Simulation summary

Task: estimate the PET-OMAD-S+D3(BJ) (machine-learned potential) result for GeIBr2 [C2/m] (at 3 GPa).
Answer: volume 29 Å³/atom

Q: What does PET-OMat-S+D3(BJ) (machine-learned potential) give for C4H12F4O2Se2Sn2 [P-1] (at 1.5 GPa)?
A: The volume is 11 Å³/atom.

Task: estimate the vdW-DF2 result for SnV2S5Te [No. 156] (+1.5% equibiaxial strain in (0001), other strain components zero).
Answer: density of states within about 0.2 eV of the Fermi level 0.332 states/eV per atom, spin polarisation near the Fermi level 46.36 %, largest spin moment on one atom 1.227 μB, energy relative to the unstrained cell 4.467 meV/atom and mean in-plane stress, positive in tension 2.124 GPa

Q: What does rigid-ion Morse (force field) give for MgZrSi2O7 [No. 5]?
A: The lowest optical phonon at the zone centre (negative if imaginary) is 33.79 cm⁻¹.

Q: What does PBEsol+DMFT give for B2 MnPd (under biaxial strain of -1% in the (111) plane) (remark: not the ground state)?
A: The largest lasting moment of a d shell in the paramagnet is 3.916 μB and the largest instantaneous moment of a d shell is 3.999 μB.

Q: What does GGA-PBEsol give for Ni6IrCo [No. 123]?
A: The volume is 11 Å³/atom.

Task: estimate the HSE result for Hf4GaGeSi2 [No. 187].
Answer: formation energy -0.5 eV/atom

Q: What does r²SCAN give for LaSeO [No. 64] (lattice fixed to that of LaSO)?
A: The mean distance to the nearest neighbour is 2.363 Å and the mean distance from the Se site to its first shell of neighbours is 2.359 Å.

Task: estimate the rVV10 result for Ta3SiC [No. 63].
Answer: density of states within about 0.2 eV of the Fermi level 0.418 states/eV per atom

Task: estimate the r²SCAN result for PX-phase PTO (under uniaxial strain of -1.2% in the [001] direction).
Answer: energy relative to the unstrained cell 1.147 meV/atom and uniaxial stress, positive in tension -1.984 GPa

Task: estimate the r²SCAN result for Cu4Al2InBS8 [No. 5] (under biaxial strain of +0.5% in the (001) plane).
Answer: longest distance from Cu to its first shell of neighbours 2.406 Å and strain normal to the (001) plane -0.394 %

Task: estimate the LDA result for Ti2SiGe [No. 47].
Answer: density of states within about 0.2 eV of the Fermi level 0.615 states/eV per atom and mean Fermi velocity 3.547 10⁵ m/s

Q: What does GAM give for Ba3NiO4 [R-3c] (remark: doubtful: it includes the strain energy of another functional's geometry)?
A: The formation energy is -1.8 eV/atom.

Q: What does r²SCAN give for Co2AlSn2 [P-3m1]?
A: The volume is 16 Å³/atom.

Q: What does GGA-PBEsol give for Ti2MoGe6 [No. 21]?
A: The volume is 15 Å³/atom.

Q: What does r2SCAN+D4 give for Ag2InGaO4 [P-3m1]?
A: The calculated band gap is 0.8 eV.